Task: estimate the hybrid DFT (HSE06) result for Ca₂AuO₂Cl (R-3m, no. 166) ((0001) in-plane biaxial strain of +1%).
Answer: mean atomic volume 19 Å³ per atom

Q: What does DFT-PBEsol give for MgSn₅S₆ (C2/m, no. 12)?
A: The formation energy per atom is -0.6 eV atom⁻¹.

Q: What does r2SCAN+rVV10 give for V₃Cu (Cmmm, no. 65)?
A: The mean atomic volume is 13 Å³ per atom.

Q: What does hybrid DFT (HSE06) give for Nb2MnPd9 (P4/mmm)?
A: The formation energy per atom is -0.6 eV atom⁻¹.

Q: What does PBEsol+D3(BJ) give for C₄H₆AuF₆N₂P (Pa-3, no. 205) (-2% [110] uniaxial strain) (remark: doubtful: the cells may differ in a second way, such as a distortion that only some of them made, so their differences needn't come from the stated change)?
A: The theoretical minimum direct band gap is 4.560 eV.

Q: What does hybrid DFT (HSE06) give for CdMnSi (P4/nmm, no. 129) (remark: not the ground state)?
A: The K0 is 64 GPa.

Task: estimate the PBEsol+SOC result for NpPd₃ (P6₃/mmc, no. 194).
Answer: total magnetic moment per atom 0.7 μB/atom

Q: What does HISS give for Fe₃Co₄Ga₂ (P-3m1, no. 164)?
A: The total magnetic moment per atom is 1.7 μB/atom.

Q: What does OFR2 give for Ba₂FePtO₆ (Fm-3m, no. 225) (under biaxial strain of +1.6% in the (110) plane, other dimensions fixed)?
A: The D(E) averaged from about 0.2 eV below to about 0.2 eV above EF is 0.449 states/eV per atom, the spin polarisation near the Fermi level is -45.86 % and the largest on-site spin moment is 3.788 Bohr magnetons.

Q: What does hybrid DFT (HSE06) give for Mn2GeSe4 (I-42m)?
A: The theoretical minimum direct band gap is 2.362 eV and the largest on-site spin moment is 4.337 Bohr magnetons.

Q: What does MS0 give for a sheet of Ge₂SeTe (+3% uniaxial strain along the shortest lattice vector, other dimensions fixed) (remark: doubtful)?
A: The CBM depth below vacuum is 3.7 eV.

Q: What does HSE06+D3(BJ) give for Lu2Br5 (P21/m) (-1.5% uniaxial strain along [010])?
A: The strain energy per atom is 1.223 meV per atom and the uniaxial stress (tension positive) is -1.008 GPa.

Task: estimate the DFT (r2SCAN) result for NaCaInF₆ (P3, no. 143).
Answer: electron effective mass 0.59 m0

Q: What does DFT (LDA) give for orthorhombic perovskite strontium molybdenum trioxide (Imma, no. 74)?
A: The D(E) averaged from about 0.4 eV below to about 0.4 eV above EF is 0.374 states/eV per atom.

Q: What does DFT-PBEsol give for WGe2 (P6222)?
A: The stiffness matrix element C33 is 374.0 GPa, the stiffness matrix element C44 is 101.0 GPa, the νH is 0.264, the isotropic aggregate VP is 5.208 km/s, the transverse elastic wave velocity in the polycrystal is 2.948 km/s and the Debye temperature from elastic constants is 396.3 K.

Task: estimate the DFT (LDA) result for Sc₂O (P-3m1, no. 164) (remark: doubtful: it includes the strain energy of another functional's geometry).
Answer: formation energy per atom -2.2 eV atom⁻¹

Task: estimate the PET-OMat-S (machine-learned potential) result for CoCuAl (F-43m).
Answer: formation energy per atom 0.2 eV atom⁻¹

Q: What does DFT (r2SCAN) give for Pd₃NiCu₂ (P4/mmm, no. 123)?
A: The D(E) averaged from about 0.2 eV below to about 0.2 eV above EF is 0.591 states/eV per atom, the spin polarisation near the Fermi level is -62.63 %, the G_Hill is 49.13 GPa, the polycrystalline Young's modulus (Hill) is 135.0 GPa, the stiffness matrix element C11 is 199.8 GPa and the stiffness matrix element C12 is 163.7 GPa.

Q: What does GFN1-xTB (tight binding) give for B₃N₂As (R32, no. 155) ((0001) in-plane biaxial strain of -0.75%) (remark: doubtful: it relaxed to a cell whose proportions differ from the given one's by over 8%)?
A: The theoretical minimum direct band gap is 1.756 eV.

Q: What does DFT (r2SCAN) give for MnBeSe₂ (P-4m2, no. 115) (FM configuration)?
A: The largest on-site spin moment is 4.308 Bohr magnetons.

Q: What does rev-vdW-DF2 give for Pb₅GeO₈ (P-1, no. 2) ((001) in-plane biaxial strain of +2%)?
A: The mean atomic volume is 17 Å³ per atom.

Task: estimate the revTPSS result for Nb₂Co₃Cu (R-3m, no. 166) ((10-10) in-plane biaxial strain of +2%).
Answer: theoretical band gap Eg 0.0 eV

Q: What does SevenNet-l3i5 (machine-learned potential) give for YNi4B (P6/mmm) (-0.5% biaxial strain in the (0001) plane)?
A: The strain energy per atom is 0.525 meV per atom and the average in-plane normal stress (+ tensile, − compressive) is -1.368 GPa.

Q: What does SevenNet-l3i5 (machine-learned potential) give for Al₄NP₂As (Pmm2, no. 25)?
A: The G_Hill is 40.47 GPa, the polycrystalline Young's modulus (Hill) is 105.2 GPa, the νH is 0.300, the theoretical Vickers hardness (Hv, empirical model) is 6.111 GPa, the isotropic aggregate VP is 6.892 km/s and the transverse elastic wave velocity in the polycrystal is 3.683 km/s.

Q: What does rVV10 give for C₄HN₅ (P2₁/c, no. 14)?
A: The formation energy per atom is 0.3 eV atom⁻¹.

Q: What does N12 give for InCuSe (R-3m, no. 166) (remark: doubtful: the k-mesh, or the interpolation on it, may be too coarse)?
A: The D(E) averaged from about 0.4 eV below to about 0.4 eV above EF is 0.351 states/eV per atom.

Q: What does DFT-PBEsol give for Ni13CoIr2 (P4/mmm)?
A: The total magnetic moment per atom is 0.6 μB/atom.

Q: What does DFT-PBEsol give for copper aluminium disulphide (P-4m2, no. 115)?
A: The formation energy per atom is -0.8 eV atom⁻¹.

Task: estimate the DD-r2SCANH result for CsTaF6 (R-3m).
Answer: theoretical minimum direct band gap 12.46 eV and median of the optical transition energies 19.08 eV

Task: estimate the DFT-PBEsol result for V4N (Pm-3m) (+0.5% biaxial strain in the (110) plane).
Answer: mean atomic volume 12 Å³ per atom

Q: What does DFT-PBEsol give for La₂AuHgSi₂ (P-6m2, no. 187)?
A: The D(E) averaged from about 0.2 eV below to about 0.2 eV above EF is 0.802 states/eV per atom.

Task: estimate the PET-MAD-S 1.6 (machine-learned potential) result for La2GaTe (Cmcm) (remark: without LO-TO splitting).
Answer: ω_max(Γ) 139 cm^-1